Simulation summary

A randomly substituted solid solution of La3Ir0.5Nb0.5O7 in Cmcm was studied in DFT (r2SCAN), where its V/N equals 14.8 Å^3/atom.
Within DFT (r2SCAN), the (110) surface of HfZr3O in Pm-3m (outermost layer HfZrO, subsurface 2 Zr) is found to have a work function φ of 3.11 eV.
The (10-10) surface of RbAu5 in P6/mmm (outermost layer RbAu, subsurface Au and, on the other side, outermost layer Au, subsurface 2 Au) was studied in DFT (r2SCAN), where its average surface formation energy equals 0.69 J m⁻² and its average isotropic surface stress (positive = tensile) equals 1.0 N/m.
An O vacancy in BaZnP2O7 in P-1 (2i position, fractional coordinates 0.07, 0.89, 0.3) was studied in hybrid DFT (HSE06), where its (2+/0) thermodynamic transition level above the valence band edge equals 3.11 eV, its (2+/0) thermodynamic transition level below the conduction band edge equals 3.40 eV, its (0/1−) thermodynamic transition level above the valence band edge equals 6.29 eV, its (0/1−) thermodynamic transition level below the conduction band edge equals 0.22 eV, its (1−/2−) thermodynamic transition level above the valence band edge equals 6.30 eV and its (1−/2−) thermodynamic transition level below the conduction band edge equals 0.20 eV.
The (10-10) surface of Zn4Ta2O9 in P-3c1 (ending in Zn2O2 over O) was studied in DFT (r2SCAN), where its Δz of surface O (positive away from the slab center) equals 0.01 Å and its Δz of surface Zn (positive away from the slab center) equals -0.26 Å.
The (011) surface of RbV3O8 in P21/m (ending in O over O and O) was studied in DFT (r2SCAN), where its surface energy γ equals 0.32 J m⁻².
The (100) surface of Zr3Ge in P42/n (outermost layer Zr, subsurface Ge and Zr) was studied in DFT (r2SCAN), where its Δz of surface Zr (positive away from the slab center) equals -0.13 Å.
Within hybrid DFT (HSE06), interstitial H in Cd4TeSe3 in R3m is found to have a (1+/0) thermodynamic transition level above the valence band edge of 0.90 eV and a (1+/0) thermodynamic transition level below the conduction band edge of 0.01 eV.
A P-for-Se substitution in CsAs2Se3 in Pnma (Wyckoff position 8d at (0.14, 0.01, 0.85), chemical potential limit that minimizes the defect formation energy) was studied in r²SCAN+rVV10 with HSE06 band edges, where its E_form at the VBM (q = +3) equals 0.02 eV, its E_form at the VBM (q = +2) equals 0.73 eV, its E_form at the VBM (q = +1) equals 0.68 eV, its E_form at the VBM (q = 0) equals 1.31 eV and its E_form at the VBM (q = -1) equals 2.19 eV.
Within r²SCAN with HSE06 band edges, Be on B's site in K3B6O10Br in R3m (site 9b at 0.25 0.75 0.34) (remark: further charges may be stable) is found to have a luminescence band width at 300 K for capture of an electron by the defect with charge 0 of 0.93 eV.
Within DFT (r2SCAN), the (01-12) surface of Mg2NiCu3 in R-3m (ending in 2 Cu over Mg) is found to have a work function φ of 4.26 eV.
Mo9O26 in P2/c was studied in r²SCAN+U, where its net spin moment equals 0.00 Bohr magnetons per atom.